Relaxed structures from a DFT study of a Ga vacancy near the interface of SiO2 on the polar faces of GaN

They can include metastable forms and reference structures, such as a clean host or a free molecule. Learned potentials proposed many of the starting structures, and made any amorphous part.

A periodic cell (Ga78H6N75O73Si33, charge +2, net moment 1 μB), relaxed in r2SCAN:
265
Lattice="11.4786 0 0 -0.4415 11.4701 0 0.483 -0.349 25.1699" pbc="T T T"
N 2.271 8.861 0.415
N 8.441 7.207 0.501
N 4.577 11.132 0.578
N 9.362 4.188 0.698
N 6.23 4.888 0.736
N 3.196 5.747 0.702
N 0.093 6.491 0.7
N 5.39 8.022 0.67
N 1.863 0.472 0.838
N 0.988 3.479 0.844
N 10.681 9.571 0.821
N 7.704 10.367 0.836
N 10.295 1.196 0.903
N 7.176 1.938 0.892
N 4.087 2.743 0.957
Ga 7.995 5.437 1.237
Ga 1.853 7.075 1.228
Ga 10.231 7.742 1.229
Ga 4.038 9.37 1.154
Ga 3.695 0.9 1.305
Ga 11.102 4.751 1.339
Ga 4.973 6.206 1.329
Ga 7.185 8.559 1.279
Ga 1 10.104 1.289
Ga 6.738 0.124 1.351
Ga 8.957 2.437 1.419
Ga 2.738 4.012 1.417
Ga 0.542 1.714 1.485
Ga 5.858 3.196 1.508
Ga 9.433 10.9 1.48
N 8.042 5.497 3.247
N 1.866 7.056 3.237
N 10.225 7.784 3.24
N 4.036 9.355 3.163
N 6.729 0.135 3.335
N 3.646 0.917 3.31
N 11.126 4.733 3.313
N 4.958 6.261 3.289
N 7.169 8.547 3.253
N 0.981 10.088 3.266
N 0.557 1.689 3.418
N 8.928 2.442 3.386
N 5.845 3.203 3.437
N 2.742 3.994 3.367
N 9.387 10.854 3.421
Ga 5.359 8.087 3.778
Ga 1.888 0.389 3.942
Ga 9.36 4.24 3.94
Ga 6.3 5.007 3.938
Ga 3.183 5.787 3.907
Ga 0.09 6.53 3.884
Ga 8.482 7.261 3.893
Ga 2.304 8.833 3.882
Ga 10.713 9.549 3.929
Ga 7.605 10.327 3.932
Ga 4.511 11.109 3.907
Ga 10.265 1.178 4.008
Ga 7.169 1.914 3.996
Ga 4.058 2.693 3.982
Ga 0.976 3.484 3.979
N 5.334 8.119 5.735
N 1.876 0.386 5.915
N 0.988 3.468 5.925
N 9.368 4.23 5.906
N 6.293 5.031 5.925
N 3.212 5.787 5.906
N 0.089 6.528 5.884
N 8.461 7.266 5.896
N 2.292 8.839 5.859
N 10.709 9.558 5.902
N 7.591 10.312 5.948
N 4.517 11.132 5.887
N 10.264 1.154 5.972
N 7.15 1.934 5.954
N 4.06 2.716 5.953
Ga 4.976 6.361 6.372
Ga 7.079 8.521 6.377
Ga 6.716 0.145 6.542
Ga 3.626 0.915 6.547
Ga 0.579 1.674 6.545
Ga 8.927 2.444 6.533
Ga 5.832 3.244 6.543
Ga 2.737 4.006 6.536
Ga 11.138 4.728 6.522
Ga 1.867 7.059 6.475
Ga 10.225 7.799 6.523
Ga 4.051 9.355 6.468
Ga 9.383 10.814 6.527
Ga 8.068 5.476 6.584
Ga 0.976 10.092 6.565
N 5.847 6.752 8.271
N 6.716 7.638 8.258
N 1.893 7.059 8.421
N 3.925 9.501 8.407
N 6.736 0.163 8.521
N 3.633 0.933 8.511
N 0.61 1.659 8.517
N 8.922 2.412 8.472
N 5.823 3.311 8.511
N 2.717 4.02 8.495
N 11.165 4.699 8.477
N 10.167 7.805 8.498
N 9.41 10.788 8.495
N 8.133 5.391 8.567
N 0.966 10.091 8.558
Ga 10.298 1.175 9.032
Ga 0.079 6.523 9.005
Ga 4.051 2.749 9.098
Ga 1.905 0.39 9.246
Ga 7.146 2.014 9.151
Ga 0.961 3.427 9.211
Ga 9.436 4.144 9.166
Ga 2.291 8.801 9.171
Ga 4.527 11.169 9.174
Ga 6.388 4.986 9.332
Ga 2.883 5.716 9.31
Ga 8.507 7.141 9.281
Ga 10.715 9.526 9.255
Ga 7.729 10.696 9.319
N 10.235 1.155 10.909
N 0.235 6.521 10.866
N 3.989 2.761 10.976
N 7.124 1.957 11.094
N 9.381 4.186 11.099
N 3.253 5.771 11.121
N 2.387 8.796 11.085
N 4.531 11.142 11.122
N 0.912 3.421 11.229
N 8.507 7.259 11.204
N 7.733 10.37 11.153
N 1.931 0.403 11.297
N 6.232 4.957 11.286
N 10.793 9.473 11.281
N 5.493 8.053 11.522
Ga 4.176 9.292 11.507
Ga 11.123 4.842 11.643
Ga 8.93 2.4 11.701
Ga 10.356 7.585 11.726
Ga 6.763 0.17 11.765
Ga 3.752 1.039 11.778
Ga 0.432 1.556 11.751
Ga 5.718 3.119 11.78
Ga 2.73 3.982 11.845
Ga 8.04 5.43 11.825
Ga 1.903 7.032 11.819
Ga 9.56 10.891 11.765
Ga 1.121 10.029 11.94
Ga 4.954 6.306 12.046
Ga 7.241 8.598 11.969
O 10.634 6.07 13.063
O 10.976 0.344 13.218
O 4.903 2.03 13.22
H 1.695 6.876 13.316
H 2.733 4.001 13.363
O 6.694 -0.178 13.486
O 8.95 1.992 13.455
O 8.212 5.298 13.597
O 7.601 8.993 13.712
O 1.499 9.742 13.668
O 4.787 6.194 13.856
Si 9.843 0.955 14.31
Si 9.634 5.588 14.286
Si 7.138 10.361 14.463
Si 4.994 2.421 14.841
O 8.53 11.164 14.824
O 6.113 3.612 14.874
O 3.215 8.053 14.856
O 10.204 4.254 14.957
Si 2.427 9.466 14.953
O 3.578 10.623 14.966
Si 3.938 6.634 15.164
O 3.544 2.936 15.326
O 9.658 6.836 15.304
O 2.782 5.497 15.396
O 10.616 1.702 15.499
O 5.456 1.181 15.748
O 1.018 3.484 15.719
O 6.129 10.217 15.732
Si 10.929 3.224 15.977
Si 2.52 4.012 15.983
O 7.401 5.845 16.032
Si 4.761 11.062 15.998
Si 6.81 4.316 16.172
O 1.567 9.514 16.303
Si 8.542 6.95 16.465
O 4.797 6.789 16.563
O 7.94 3.303 16.716
O 8.209 8.528 16.666
O 10.528 9.864 16.857
O 5.64 4.444 17.29
O 10.374 3.381 17.5
Si 0.52 9.574 17.512
Si 9.051 9.651 17.503
O 4.245 10.802 17.503
O 2.677 4.057 17.562
O 8.14 10.975 17.692
Si 5.289 5.929 17.875
O 9.139 6.467 17.886
Si 8.841 3.209 18.074
O 0.534 8.153 18.308
O 0.944 10.782 18.524
O 6.623 6.427 18.693
O 8.603 1.818 18.838
Si 2.771 4.856 18.949
O 4.087 5.808 18.938
Si 4.898 -0.175 19.036
Si 8.034 0.316 19.004
O 9.399 9.186 19.021
O 6.442 0.276 19.145
O 8.368 4.363 19.116
Si 8.153 5.971 19.081
O 1.478 5.795 19.197
O 4.013 1.163 19.301
Si 1.009 7.29 19.597
Si 1.212 -0.139 20.048
O 2.916 3.667 20.009
O 4.05 10.043 20.012
O 2.282 8.043 20.249
O 1.648 1.405 20.264
Si 3.128 2.099 20.297
Si 9.452 10.101 20.366
O 8.165 11.072 20.35
O 8.611 6.629 20.475
O 10.714 11.1 20.476
O 11.254 7.12 20.659
Si 2.883 9.381 20.934
O 1.701 10.478 21.054
Si 9.794 7.367 21.299
O 9.509 8.952 21.492
O 3.933 2.188 21.696
O 5.353 0.045 22.305
O 3.24 8.948 22.475
Si 4.825 1.469 22.804
O 9.682 6.751 22.83
O 5.732 8.957 23.389
O 4.903 4.456 23.506
O 11.06 4.562 23.541
O 2.305 5.044 23.548
O 1.094 7.649 23.491
O 6.037 2.227 23.589
O 9.739 2.214 23.629
O 8.355 4.424 23.634
O 6.968 6.556 23.639
O 1.11 1.212 23.73
Ga 5.602 10.699 23.738
O 7.786 -0.243 23.798
O 4.269 6.904 23.782
O 8.311 8.629 23.834
Si 2.255 8.711 23.752
O 9.914 10.645 23.828
Ga 6.594 3.997 23.939
Ga 0.736 5.9 23.887
Si 8.525 7.04 23.919
O 1.59 10.201 23.869
O 3.702 0.999 23.957
Si 9.777 3.758 24.035
Ga 10.845 0.892 24.08
Si 3.758 5.381 24.064
Si 5.728 7.553 24.057
Si 2.291 0.279 24.24
Si 8.441 10.167 24.225
H 7.628 1.563 25.034
H 1.481 3.074 24.989
H 11.104 9.347 24.974
H 4.66 2.431 25.111

A periodic cell (Ga78H6N75O73Si33, charge +2, net moment 1 μB), relaxed in r2SCAN:
265
Lattice="11.4786 0 0 -0.4415 11.4701 0 0.483 -0.349 25.1699" pbc="T T T"
N 2.286 8.859 0.426
N 8.45 7.208 0.503
N 4.586 11.123 0.588
N 9.368 4.191 0.703
N 6.238 4.889 0.743
N 3.203 5.744 0.712
N 0.099 6.491 0.708
N 5.4 8.017 0.677
N 1.872 0.467 0.845
N 0.99 3.477 0.844
N 10.697 9.569 0.827
N 7.716 10.364 0.839
N 10.302 1.197 0.903
N 7.188 1.937 0.89
N 4.094 2.735 0.956
Ga 8.003 5.442 1.241
Ga 1.859 7.076 1.233
Ga 10.238 7.743 1.237
Ga 4.055 9.361 1.171
Ga 3.704 0.891 1.311
Ga 11.107 4.752 1.347
Ga 4.981 6.205 1.335
Ga 7.194 8.558 1.286
Ga 1.015 10.099 1.3
Ga 6.75 0.123 1.35
Ga 8.968 2.44 1.422
Ga 2.743 4.002 1.411
Ga 0.55 1.711 1.487
Ga 5.865 3.19 1.501
Ga 9.447 10.9 1.479
N 1.871 7.06 3.243
N 10.23 7.788 3.249
N 4.069 9.336 3.197
N 6.741 0.137 3.33
N 3.659 0.902 3.317
N 11.129 4.737 3.322
N 8.045 5.51 3.255
N 4.961 6.256 3.302
N 7.179 8.552 3.26
N 1.005 10.078 3.28
N 0.567 1.684 3.418
N 8.939 2.451 3.389
N 5.848 3.195 3.429
N 2.743 3.977 3.359
N 9.407 10.856 3.416
Ga 5.395 8.066 3.812
Ga 1.896 0.385 3.948
Ga 6.306 4.994 3.922
Ga 3.173 5.771 3.886
Ga 0.094 6.535 3.892
Ga 8.487 7.275 3.914
Ga 2.33 8.827 3.901
Ga 10.728 9.551 3.938
Ga 7.624 10.337 3.931
Ga 4.532 11.102 3.914
Ga 10.273 1.181 4.013
Ga 7.18 1.914 3.989
Ga 4.063 2.683 3.979
Ga 0.975 3.479 3.983
Ga 9.36 4.252 3.952
N 5.402 8.045 5.819
N 1.883 0.379 5.917
N 7.159 1.94 5.938
N 4.059 2.691 5.949
N 0.97 3.465 5.927
N 9.343 4.27 5.92
N 6.284 5.002 5.915
N 3.182 5.752 5.875
N 0.098 6.54 5.889
N 8.46 7.3 5.918
N 2.355 8.83 5.901
N 10.739 9.563 5.907
N 7.616 10.342 5.915
N 4.545 11.104 5.905
N 10.265 1.171 5.973
Ga 4.946 6.269 6.326
Ga 6.749 0.161 6.549
Ga 3.636 0.887 6.545
Ga 8.927 2.469 6.531
Ga 5.832 3.215 6.543
Ga 2.723 3.972 6.54
Ga 11.127 4.74 6.522
Ga 1.878 7.045 6.486
Ga 10.235 7.809 6.541
Ga 7.132 8.579 6.463
Ga 4.13 9.324 6.458
Ga 9.405 10.826 6.537
Ga 0.578 1.668 6.558
Ga 8.024 5.525 6.585
Ga 1.01 10.083 6.575
N 1.947 7.029 8.423
N 6.778 0.206 8.509
N 3.658 0.846 8.505
N 0.602 1.64 8.522
N 8.917 2.482 8.466
N 5.81 3.249 8.501
N 2.698 3.971 8.489
N 11.123 4.729 8.473
N 10.15 7.811 8.505
N 6.798 8.626 8.54
N 4.475 9.203 8.518
N 9.407 10.782 8.495
N 7.943 5.544 8.561
N 1.075 10.039 8.558
N 5.489 8.298 8.85
Ga 10.254 1.168 9.022
Ga 0.098 6.54 9.005
Ga 4.033 2.692 9.084
Ga 9.362 4.242 9.141
Ga 1.911 0.369 9.248
Ga 7.176 1.985 9.156
Ga 0.93 3.431 9.206
Ga 3.073 5.696 9.234
Ga 2.417 8.74 9.171
Ga 10.749 9.533 9.229
Ga 7.635 10.42 9.201
Ga 4.615 11.161 9.162
Ga 6.302 4.897 9.348
Ga 8.37 7.306 9.254
N 10.222 1.181 10.893
N 0.236 6.541 10.859
N 3.984 2.744 10.96
N 7.124 1.965 11.094
N 9.352 4.228 11.066
N 3.265 5.762 11.098
N 2.43 8.801 11.077
N 7.733 10.354 11.115
N 4.548 11.128 11.108
N 0.892 3.429 11.218
N 8.485 7.293 11.188
N 1.931 0.402 11.287
N 6.21 4.95 11.285
N 10.801 9.49 11.252
Ga 11.108 4.86 11.621
N 5.497 8.059 11.627
Ga 4.189 9.307 11.589
Ga 6.807 0.158 11.73
Ga 0.421 1.557 11.739
Ga 8.928 2.43 11.679
Ga 10.343 7.603 11.688
Ga 9.536 10.904 11.704
Ga 3.753 1.026 11.765
Ga 5.708 3.1 11.786
Ga 2.72 3.982 11.814
Ga 8.023 5.47 11.8
Ga 1.915 7.017 11.781
Ga 1.121 10.026 11.916
Ga 7.259 8.627 12.002
Ga 4.934 6.294 12.066
O 10.618 6.082 13.042
O 10.964 0.351 13.188
O 4.885 2.027 13.217
H 2.731 3.998 13.335
H 1.727 6.882 13.286
O 8.967 2.037 13.437
O 6.688 -0.179 13.459
O 8.194 5.321 13.574
O 1.523 9.74 13.64
O 7.624 9.017 13.742
O 4.785 6.17 13.876
Si 9.847 0.982 14.282
Si 9.617 5.605 14.265
Si 7.14 10.393 14.461
Si 4.978 2.431 14.835
O 3.229 8.061 14.846
O 8.517 11.215 14.822
O 6.106 3.614 14.863
O 10.182 4.273 14.95
Si 2.43 9.468 14.941
O 3.577 10.63 14.961
Si 3.937 6.639 15.173
O 3.531 2.956 15.314
O 9.644 6.851 15.286
O 2.769 5.518 15.415
O 10.631 1.721 15.47
O 5.435 1.196 15.75
O 1.005 3.519 15.712
O 6.13 10.248 15.729
Si 10.918 3.243 15.96
Si 2.509 4.027 15.983
O 7.396 5.845 16.024
Si 4.754 11.074 15.997
Si 6.803 4.317 16.163
O 1.561 9.514 16.285
Si 8.536 6.953 16.456
O 4.795 6.802 16.572
O 7.928 3.301 16.71
O 8.201 8.528 16.672
O 10.527 9.856 16.854
O 5.632 4.448 17.28
O 10.364 3.383 17.486
Si 0.522 9.569 17.503
Si 9.052 9.647 17.502
O 4.239 10.805 17.5
O 2.675 4.049 17.564
O 8.148 10.975 17.691
Si 5.288 5.93 17.875
O 9.137 6.464 17.874
Si 8.835 3.208 18.064
O 0.544 8.149 18.301
O 0.948 10.775 18.518
O 6.624 6.425 18.692
O 8.6 1.819 18.833
Si 2.771 4.849 18.949
O 4.087 5.801 18.94
Si 4.9 -0.177 19.033
Si 8.037 0.315 19
O 9.402 9.182 19.02
O 6.445 0.268 19.14
O 8.366 4.361 19.11
Si 8.156 5.97 19.073
O 1.479 5.79 19.198
O 4.021 1.162 19.305
Si 1.014 7.287 19.593
Si 1.216 -0.146 20.043
O 2.916 3.662 20.012
O 4.053 10.041 20.011
O 2.289 8.037 20.247
O 1.653 1.397 20.263
Si 3.131 2.095 20.299
O 8.17 11.074 20.348
Si 9.455 10.1 20.364
O 8.618 6.627 20.466
O 10.719 11.096 20.473
O 11.259 7.126 20.657
Si 2.887 9.375 20.931
O 1.702 10.469 21.052
Si 9.797 7.367 21.294
O 9.508 8.952 21.491
O 3.934 2.183 21.7
O 5.363 0.043 22.307
O 3.248 8.944 22.473
Si 4.832 1.466 22.804
O 9.685 6.75 22.825
O 5.737 8.954 23.396
O 4.91 4.458 23.512
O 11.065 4.565 23.545
O 1.108 7.646 23.501
O 6.042 2.227 23.59
O 9.749 2.215 23.633
O 8.361 4.423 23.64
O 2.312 5.039 23.559
O 6.974 6.554 23.644
O 1.12 1.206 23.735
Ga 5.608 10.695 23.741
O 7.792 -0.246 23.807
O 4.274 6.904 23.791
O 8.316 8.628 23.834
Si 2.27 8.707 23.754
O 9.922 10.645 23.831
Ga 6.6 3.997 23.94
Ga 0.743 5.898 23.895
Si 8.532 7.04 23.919
O 1.603 10.196 23.875
O 3.712 0.992 23.961
Si 9.784 3.759 24.039
Ga 10.853 0.892 24.082
Si 3.764 5.38 24.072
Si 5.735 7.55 24.063
Si 2.301 0.274 24.245
Si 8.45 10.165 24.229
H 7.646 1.561 25.032
H 1.476 3.074 24.989
H 11.125 9.342 24.979
H 4.665 2.417 25.109

A periodic cell (Ga78H6N75O73Si33, charge +2, net moment 1 μB), relaxed in r2SCAN:
265
Lattice="11.4786 0 0 -0.4415 11.4701 0 0.483 -0.349 25.1699" pbc="T T T"
N 2.292 8.854 0.428
N 8.457 7.202 0.507
N 4.591 11.125 0.592
N 9.376 4.186 0.709
N 6.245 4.883 0.743
N 3.211 5.739 0.711
N 0.11 6.485 0.713
N 5.407 8.016 0.677
N 10.702 9.567 0.83
N 7.721 10.365 0.844
N 1.881 0.467 0.851
N 10.311 1.193 0.912
N 7.193 1.934 0.901
N 1.003 3.474 0.855
N 4.103 2.732 0.968
Ga 1.87 7.069 1.242
Ga 10.248 7.738 1.24
Ga 4.061 9.359 1.173
Ga 3.712 0.89 1.326
Ga 8.009 5.436 1.25
Ga 4.989 6.201 1.338
Ga 7.201 8.556 1.287
Ga 1.021 10.096 1.302
Ga 6.753 0.12 1.363
Ga 8.974 2.435 1.432
Ga 2.754 4.003 1.428
Ga 11.117 4.746 1.354
Ga 0.559 1.708 1.498
Ga 5.873 3.191 1.517
Ga 9.452 10.896 1.488
N 1.885 7.049 3.248
N 10.244 7.781 3.248
N 4.074 9.331 3.192
N 6.747 0.129 3.344
N 3.669 0.898 3.329
N 11.14 4.727 3.327
N 8.052 5.499 3.259
N 4.973 6.251 3.292
N 7.192 8.545 3.255
N 1.011 10.075 3.281
N 0.577 1.681 3.43
N 8.946 2.441 3.399
N 5.859 3.196 3.443
N 2.757 3.98 3.375
N 9.414 10.849 3.426
Ga 5.404 8.057 3.808
Ga 3.201 5.774 3.92
Ga 0.107 6.526 3.894
Ga 8.499 7.264 3.908
Ga 2.335 8.819 3.896
Ga 10.737 9.543 3.941
Ga 7.631 10.323 3.94
Ga 4.537 11.089 3.922
Ga 1.905 0.379 3.956
Ga 10.283 1.174 4.022
Ga 7.184 1.909 4.001
Ga 4.074 2.681 3.993
Ga 0.991 3.477 3.994
Ga 9.369 4.244 3.954
Ga 6.308 5.002 3.951
N 5.416 8.055 5.782
N 1.894 0.373 5.927
N 0.995 3.463 5.942
N 9.361 4.25 5.922
N 6.289 5.019 5.93
N 3.221 5.769 5.899
N 0.107 6.527 5.89
N 8.483 7.282 5.904
N 2.349 8.822 5.888
N 10.748 9.553 5.915
N 7.625 10.322 5.93
N 4.546 11.084 5.917
N 10.28 1.158 5.986
N 7.162 1.929 5.954
N 4.072 2.686 5.965
Ga 4.979 6.317 6.449
Ga 4.127 9.291 6.444
Ga 6.75 0.141 6.548
Ga 3.65 0.878 6.549
Ga 8.936 2.454 6.533
Ga 5.845 3.232 6.547
Ga 2.75 3.993 6.549
Ga 11.141 4.73 6.527
Ga 1.885 7.038 6.489
Ga 10.246 7.795 6.535
Ga 7.139 8.543 6.454
Ga 9.41 10.811 6.539
Ga 0.595 1.667 6.563
Ga 8.045 5.51 6.579
Ga 1.021 10.073 6.574
N 1.897 7.039 8.429
N 6.768 0.166 8.513
N 3.685 0.823 8.514
N 0.623 1.65 8.534
N 8.921 2.454 8.469
N 5.825 3.319 8.514
N 2.762 4.042 8.507
N 11.138 4.709 8.482
N 5.077 6.672 8.507
N 10.158 7.801 8.508
N 6.8 8.455 8.506
N 4.404 9.046 8.488
N 9.395 10.756 8.506
N 8.017 5.51 8.56
N 1.078 10.039 8.57
N 5.424 8.057 8.752
Ga 10.261 1.155 9.015
Ga 0.105 6.521 9.005
Ga 7.159 1.994 9.13
Ga 4.06 2.704 9.063
Ga 9.372 4.216 9.137
Ga 1.927 0.368 9.241
Ga 0.982 3.459 9.192
Ga 3.2 5.834 9.178
Ga 8.401 7.269 9.227
Ga 2.394 8.725 9.188
Ga 10.755 9.519 9.223
Ga 7.61 10.358 9.187
Ga 4.615 11.081 9.167
Ga 6.271 5.074 9.265
N 10.232 1.172 10.89
N 3.983 2.71 10.944
N 0.213 6.54 10.868
N 7.128 1.964 11.075
N 9.344 4.221 11.075
N 3.24 5.76 11.087
N 2.525 8.772 11.101
N 7.733 10.351 11.113
N 4.571 11.066 11.105
N 0.893 3.423 11.227
N 8.413 7.303 11.189
N 1.943 0.382 11.286
N 6.185 4.98 11.27
N 10.822 9.473 11.253
Ga 11.099 4.855 11.62
Ga 4.397 9.156 11.584
Ga 6.802 0.167 11.716
Ga 3.774 0.978 11.74
Ga 0.435 1.542 11.729
Ga 8.931 2.417 11.672
Ga 5.707 3.08 11.739
Ga 10.319 7.604 11.693
Ga 9.564 10.896 11.691
Ga 2.707 3.944 11.782
Ga 8.005 5.456 11.8
Ga 1.898 7.013 11.787
Ga 1.177 10.001 11.911
Ga 7.226 8.669 11.984
Ga 4.82 6.056 12.132
O 10.576 6.089 13.037
O 10.966 0.336 13.186
O 4.897 2.027 13.203
H 2.851 4.031 13.299
H 1.713 6.876 13.293
O 6.674 -0.173 13.448
O 8.935 1.989 13.426
O 8.156 5.318 13.577
O 7.469 8.956 13.748
O 1.473 9.729 13.658
O 4.845 6.342 13.885
Si 9.833 0.947 14.268
Si 9.584 5.598 14.261
Si 7.091 10.384 14.458
Si 4.96 2.431 14.818
O 8.514 11.148 14.777
O 6.054 3.648 14.865
O 10.159 4.257 14.919
O 3.186 8.081 14.897
Si 2.392 9.496 14.953
O 3.547 10.65 14.953
Si 3.924 6.682 15.202
O 3.499 2.926 15.297
O 2.814 5.494 15.345
O 9.617 6.838 15.29
O 10.605 1.706 15.457
O 5.428 1.207 15.743
O 0.984 3.531 15.689
O 6.094 10.258 15.733
Si 10.897 3.232 15.936
Si 2.498 4.023 15.956
O 7.362 5.854 16.031
Si 4.721 11.091 15.997
Si 6.771 4.325 16.168
O 1.535 9.563 16.301
Si 8.51 6.955 16.458
O 4.772 6.808 16.599
O 7.9 3.304 16.695
O 8.179 8.532 16.661
O 10.499 9.869 16.854
O 5.61 4.45 17.295
O 10.341 3.379 17.46
O 2.661 4.089 17.533
Si 0.491 9.593 17.515
Si 9.023 9.653 17.499
O 4.202 10.819 17.496
O 8.111 10.976 17.679
Si 5.269 5.927 17.901
O 9.113 6.473 17.876
Si 8.814 3.207 18.047
O 0.525 8.166 18.299
O 0.905 10.797 18.534
O 6.606 6.424 18.709
O 8.577 1.819 18.815
Si 2.741 4.853 18.943
Si 4.868 -0.169 19.032
Si 8.006 0.318 18.991
O 4.066 5.796 18.96
O 9.374 9.191 19.017
O 6.413 0.28 19.129
O 8.351 4.36 19.094
Si 8.142 5.968 19.078
O 1.45 5.797 19.18
O 3.985 1.167 19.298
Si 0.996 7.297 19.588
O 2.867 3.652 19.989
O 4.024 10.05 20.008
Si 1.185 -0.148 20.069
O 2.283 8.03 20.234
O 1.635 1.388 20.306
Si 3.108 2.095 20.309
O 8.136 11.077 20.338
Si 9.421 10.103 20.367
O 8.61 6.616 20.471
O 10.684 11.1 20.491
O 11.243 7.142 20.652
Si 2.868 9.368 20.932
O 1.667 10.442 21.057
Si 9.782 7.368 21.299
O 9.472 8.95 21.487
O 3.943 2.198 21.689
O 5.353 0.045 22.312
O 3.243 8.932 22.465
Si 4.831 1.475 22.805
O 9.683 6.752 22.827
O 5.733 8.956 23.397
O 4.919 4.459 23.509
O 11.069 4.567 23.548
O 1.109 7.646 23.506
O 6.047 2.228 23.585
O 9.757 2.214 23.637
O 8.368 4.422 23.642
O 2.32 5.038 23.554
O 6.977 6.554 23.643
O 1.122 1.201 23.74
Ga 5.61 10.699 23.745
O 7.795 -0.248 23.804
O 4.277 6.903 23.793
O 8.317 8.626 23.845
Si 2.276 8.702 23.76
O 9.924 10.642 23.833
Ga 6.607 3.996 23.948
Ga 0.753 5.895 23.904
Si 8.534 7.037 23.927
O 1.623 10.197 23.878
O 3.709 1.012 23.959
Si 9.79 3.758 24.046
Ga 10.857 0.889 24.092
Si 3.771 5.377 24.074
Si 5.737 7.552 24.066
Si 8.452 10.165 24.235
Si 2.308 0.277 24.252
H 7.649 1.559 25.044
H 1.493 3.069 25
H 11.127 9.342 24.982
H 4.672 2.413 25.122
